First-principles data

Formula	Space group	Case	Functional	Remark	Result
α-cristobalite SiO2(101) surface with 4.9 single silanol groups per nm²	-	Si atom (in C7H9O2Si; bonded to 2 O and C, and to O of the surface) of the adsorbed product of the step O-SiPh(OMe)2* + H2O → O-SiPh(OH)(OMe)* + MeOH (earlier: SiPh(OMe)3 binds at O-H and loses OMe as MeOH), coverage 0.61 × 10¹⁴ cm⁻²	HSE06 ΔSCF on r2SCAN+rVV10 geometries	its lab check passed, but had no case like this; the product may have lower forms	Si 2p3/2 XPS peak position on a binding-energy scale zeroed at the adsorbate-free surface's vacuum level and calibrated with one measured line 107.76 eV; Si 2p3/2 chemical shift referenced to the substrate's own Si 2p3/2 line -0.93 eV
glassy InGaZnO4	-	In atom (bonded to 5 O; to 6 O without the defect; 3.77 Å from the defect) at interstitial H (charge -1; as H on metal; nearest metals Zn at 1.6 Å, Ga at 1.8 Å, Ga at 2.7 Å, In at 3.1 Å and Ga at 3.3 Å)	HSE06 on r2SCAN geometries	such values missed their lab check, which had only other elements; a learned potential made the glass; usually not the lowest form at this charge	¹¹⁵In nuclear quadrupole coupling constant (C_Q) 174 MHz
OsO2⁺ + O + 2e⁻ channel in electron ionization of gaseous OsO3	-	-	r2SCAN-D4//ωB97X-D3(BJ)	not checked against measurements	thermochemical threshold at 0 K 16.23 eV
CF adsorbed on Cl-terminated Si(100)-(2×1) with one Cl per dimer atom	-	coverage 0.85 per nm², reacted: its C on 2 Si, inserted into a surface bond, and in the surface 1 Si-Si bond opened	RPBE-D3//r2SCAN+rVV10	not checked against measurements; other products may be lower	reactive adsorption energy E_ads vs. gas-phase adsorbate (more negative = stronger binding) -2.81 eV
the fourth intermediate in the aqueous cleavage of the Si-O bond of SiF3-OSi(OH)3 (a cluster model of SiO2) by F⁻ with NH4⁺	-	3 further explicit waters, etchant at 1 mol/L, its parts already together, associative path; at this point: adduct	B3LYP-D4/C-PCM	-	Si–O(leaving group) distance 2.027 angstrom
monoclinic HfO2	P21/c	W on Hf's site next to interstitial O, in its lowest form at each charge	HSE06	the supercell may bias an open shell's anisotropy; not checked against measurements	lowest principal elastic dipole moment at charge -1 and E_F = E_v (positive sign: defect expands the lattice) -10.2 eV; middle principal elastic dipole moment at charge -1, Fermi level at VBM (sign convention: positive expands the crystal) -4.5 eV; P_1 in the -1 charge state for E_F = E_v (elastic dipole principal values ordered P_1 ≥ P_2 ≥ P_3, positive for dilatation of the crystal) 0.8 eV
amorphous In-Ga-Zn oxide (In:Ga:Zn = 10:1:1)	-	O atom (bonded to 3 In; 2.90 Å from the defect) at an O vacancy (charge +2; the missing O was bonded to 3 In; nearest metals In at 2.3 Å, In at 2.5 Å, In at 3.0 Å, In at 3.2 Å and In at 3.5 Å)	LAK on r2SCAN geometries	such values missed their lab check; a learned potential made the glass; the sign means little, as η is near 1	¹⁷O quadrupolar coupling constant C_Q 4.32 MHz
O_N in an amorphous-Ta2O5 stack with TiN(001) electrodes on both sides	-	at interface 1, in the electrode monolayer next to the oxide, with 1 Ta–defect and 5 Ti–defect bonds, 8.6×10¹³ cm⁻²	r²SCAN	one site in one model; not checked against measurements	formation energy at the Fermi energy of the electrode, using O2 and N2 molecules as chemical potential references -1.73 eV
Ru(0001) (clean surface)	-	reaction MoCp2H2 → MoH(C5H5)2* + H* (MoCp2H2 = bis(cyclopentadienyl)dihydridomolybdenum), supercell area of 1.01 nm²	r2SCAN+rVV10	not checked against measurements; a structure isn't fully relaxed	energy change of reaction from isolated reactants to adsorbed products -2.73 eV
bare Cu(111) slab	-	Si atom (bonded to 3 H, and to 3 Cu of the surface) of intact adsorbed SiH3, coverage 1.14 × 10¹⁴ cm⁻²	r2SCAN ΔSCF on r2SCAN+rVV10 geometries	its lab check passed, but had no case like this	Si 2p3/2 core-level binding energy relative to E_F (calibrated against one experimental peak) 99.58 eV
free-standing Hf0.5Zr0.5O2 slab (parent phase: polar orthorhombic Pca21, orientation: (010), cation layers: 3)	-	polar c axis, layer-by-layer Hf/Zr ordering, no adsorbates	r2SCAN+rVV10	not checked against measurements; it may have no barrier to the lower form; only metastable	bulk-normalized polar displacement at the slab center (component along the bulk polarization) 86 %; absolute in-plane polar displacement of the cations with respect to the anions at mid-film 0.255 angstrom; magnitude of the out-of-plane cation off-centering relative to the anions at the slab center 0.002 angstrom
OH-terminated amorphous Al2O3 (7.2 OH nm⁻²)	-	reaction MoCl5 → MoCl4* + Cl* at a full inhibitor layer of CF3C2H4SH (bound by CF3C2H4SH + OH* → C3H4SF3* + H2O; 2.7 per nm²), supercell area of 1.11 nm²	rev-vdW-DF2//r2SCAN+rVV10	not checked against measurements; a product has no bond to the surface, and might desorb; a surface atom is drawn up, over an unknown barrier; one patch of a glass that a learned potential made; other bonds change too; the slab has a lower form	energy change of reaction from isolated reactants to adsorbed products -1.49 eV
amorphous indium gallium oxide with an atomic In:Ga ratio of 1:2	-	O atom (bonded to 3 Ga; 3.52 Å from the defect) at an O vacancy holding two H (charge +2; as one H on metal and a hydroxyl; the missing O was bonded to 4 Ga; nearest metals Ga at 1.8 Å, Ga at 2.0 Å, Ga at 2.2 Å, Ga at 2.2 Å and Ga at 3.3 Å)	HSE06 on r2SCAN geometries	such values missed their lab check; a learned potential made the glass	¹⁷O quadrupolar coupling constant C_Q 7.03 MHz
CdCl2-type NiI2	-	-	rev-vdW-DF2	not checked against measurements; open d shells are described poorly without a U	ΔH_f(298 K) from Ni(s) and I2(g, 1 bar), harmonic approximation -0.375 eV/atom
HCO* dissociation to CH* + O* on the NiSi(111) surface exposing both Ni and Si	-	-	harmonic transition-state theory on r2SCAN+rVV10//rev-vdW-DF2	the same calculation in rev-vdW-DF2 missed its lab check on barriers	log₁₀ of the forward rate constant k_f (s⁻¹) at 200 °C 7.3; log₁₀ of the forward rate constant k_f (s⁻¹) at 300 °C 8.4; log₁₀ of the forward rate constant k_f (s⁻¹) at 400 °C 9.1; log10 of the backward rate constant in site⁻¹ s⁻¹ at 300 °C and unit coverages -1.7
scission of surface-bound Al(CH3)3Cl into surface-bound Al(CH3)2Cl and CH3 on the Al/Rh termination of RhAl(110)	-	-	rev-vdW-DF2	this method missed its lab check; a pose with a barely broken bond is lower	forward activation barrier from the adsorbed reactant 0.13 eV
S_Ir defect 0.8 Å beneath the Si-terminated (011) surface of IrSi	-	b < a < c setting, S relaxes off-site	RPBE on rescaled rev-vdW-DF2 geometries	the same calculation in rev-vdW-DF2 missed its lab check on pure metals; reference state: a whole plane shifted sideways, so it may depend on the slab's size	energy of the impurity at this site relative to the same kind of site 3.5 Å deep (negative means more stable here) -1.62 eV
amorphous mixed oxide of indium, gallium and zinc in the atomic proportions 3:2:1	-	O atom (neighbours In at 2.13 Å (which has 5 O), Zn at 2.15 Å (4 O), In at 2.17 Å (5 O), In at 2.18 Å (5 O); 2.94 Å from the defect) at an O vacancy holding one H (charge -1; as H on metal; the missing O was bonded to 3 In and 1 Ga; nearest metals Ga at 2.0 Å, In at 2.3 Å, In at 2.3 Å, In at 2.8 Å and Zn at 3.5 Å)	r2SCAN ΔSCF	not checked against measurements; a learned potential made the glass; it may ionize in a larger cell; metals trap two of the electrons, and in HSE06 such forms are almost never as stable as charge +1; includes a lasting rearrangement of the glass; without the cell's charged background, about 0.2 eV higher per unit of positive charge	core-electron binding energy shift ΔCEBE of O 1s from the O mean in the defect-free film 0.15 eV
amorphous mixed oxide of indium, gallium and zinc in the atomic proportions 1:3:6	-	Zn atom (bonded to 4 O; 3.37 Å from the defect) at an O vacancy (charge +2; the missing O was bonded to 1 In and 3 Zn; nearest metals Zn at 2.2 Å, In at 2.4 Å, Zn at 2.8 Å, Ga at 3.0 Å and Zn at 3.0 Å)	r²SCAN	not checked against measurements; a learned potential made the glass; without the cell's charged background, about 0.2 eV higher per unit of positive charge; with the core hole its sign may differ	initial-state Zn 1s core-level shift (CLS) from the mean Zn binding energy in the defect-free film 0.31 eV; initial-state ΔBE(Zn 1s) vs. the same atom without the defect 0.06 eV
amorphous mixed oxide of indium, gallium and zinc in the atomic proportions 2:1:1	-	Zn atom (bonded to 4 O; 2.72 Å from the defect) at an O vacancy (charge +2; the missing O was bonded to 3 In; nearest metals In at 2.2 Å, In at 2.5 Å, Ga at 2.7 Å, Zn at 2.7 Å and Zn at 2.8 Å)	r²SCAN	not checked against measurements; a learned potential made the glass; includes a lasting rearrangement of the glass; without the cell's charged background, about 0.2 eV higher per unit of positive charge; with the core hole its sign may differ	initial-state Zn 1s core-level shift (CLS) from the mean Zn binding energy in the defect-free film -0.07 eV; initial-state ΔBE(Zn 1s) vs. the same atom without the defect -0.02 eV
scission of surface-bound Ti(NH2)I2 into surface-bound TiI2 and NH2 on the N/Ti termination of TiN(100)	-	-	r2SCAN+rVV10//rev-vdW-DF2	this method puts whole depositions too far uphill	reaction energy E_rxn, non-interacting separate adsorbates 1.31 eV
Si-N cleavage reaction in the SiN_x wet etch by aqueous H2SO4 (model cluster Si(OH)3-NH2)	-	microsolvated by 3 additional H2O, c(preassociated etchant) = 1 mol/L, associative path	PBE0-D3(BJ)/SMD//B3LYP-D4	this method missed its lab check; in ωB97M-V/SMD it lies below a neighboring minimum, so is no barrier from that side	Gibbs free energy of the first transition state (Si-O bond formation and H transfer) relative to the separated reactants at 25 °C -19.3 kJ/mol
(21-30) 180° domain wall decorated with a nitrogen vacancy in wurtzite AlN	-	defect of charge +1, one per 83 Å² of domain wall, +4% biaxial strain at right angles to the polar axis, IDB* advancing by moving its pre-existing kinks (one every 2½ cells)	r2SCAN+rVV10	not checked against measurements	total barrier to moving the same area of domain wall with no defect present 0.665 eV
reactant complex for gas-phase oxidative addition of Si2H6 to W(CO)5 to give W(SiH3)2(CO)5	-	multiplicity: singlet	ωB97X-D3(BJ)	-	Si–Si distance (breaking bond) 2.32 angstrom; Mayer BO for the Si-Si bond that undergoes cleavage 0.94; r(W–Si) for the shorter of the bonds formed in the reaction 2.74 angstrom; Mayer bond order (MBO) of the shorter W–Si bond made in the reaction 0.43; internuclear distance R(W–Si) for the longer bond formed on going from reactants to products 4.00 angstrom; W–Si bond order (Mayer) for the longer of the bonds formed in the reaction 0.00